{"compound": "N₅TaW₄", "space_group": "P6̄m2", "method": "PBEsol", "D(E) averaged from about 0.4 eV below to about 0.4 eV above EF [states/eV per atom]": 0.438}
{"compound": "Ni2In3", "space_group": "P-3m1", "system": "Li substituting for Ni, 1 in 12", "method": "HSE12s", "D(E) averaged from about 0.4 eV below to about 0.4 eV above EF [states/eV per atom]": 0.259}